Compound  Symmetry  Method  Remark  Formation energy from the elements [eV atom⁻¹]
Sc₃HfO  Cm  MACE-MPA-0 (machine-learned potential)  -  -1.2
ordered TaNbSe₁.₅S₁.₅  Pm  DFT (LDA)  doubtful: it includes the strain energy of another functional's geometry  -1.0
ordered NaIn₀.₅Ga₀.₅Se₂  I4̄  PET-OMat-S (machine-learned potential)  -  -0.8
V3S4  C2/m  PET-OMat-S (machine-learned potential)  -  -1.0
BeCu₂Br₄  I4̄2m  DFT-HSE06  -  -0.8
Ga₅Al₃N₇P  P3m1  DFT-PBEsol  -  -0.7
Ba₄Zn₂PNAs₂  Pm  AM05  doubtful: it includes the strain energy of another functional's geometry  -0.8
BaPd₂GaSb  P4/nmm  PET-OMAD-S (machine-learned potential)  -  -0.7
Fe6In2SnPb3  Imm2  PET-OMat-S (machine-learned potential)  not the ground state  0.2
Sr₂RhCoSi₂  P4̄m2  DFT-PBEsol  -  -0.6
Ta₅Ti₃Si₈  Cm  LAK  doubtful: it includes the strain energy of another functional's geometry  -0.5
pyrite-type CdSe₂  Pa3̄  DFT-PBEsol  -  -0.3
SrGe₂  R3̄m  DFT-PBEsol  -  -0.5
Mg₂Au₂Ag  P4/mbm  DFT-r2SCAN  -  -0.4
Mg₄NiCu₂  R3̄m  DFT-HSE06  doubtful: it includes the strain energy of another functional's geometry  -0.1
TaMoN2  P-6m2  DFT-HSE06  doubtful: it includes the strain energy of another functional's geometry  -0.7